First-principles data

Within r²SCAN, a (11-20)-oriented film of PtCo3Rh (ca. 8 Å thick, outermost rhodium exchanged for nickel) is found to have a magnetization M of 1.4 Bohr magnetons per atom.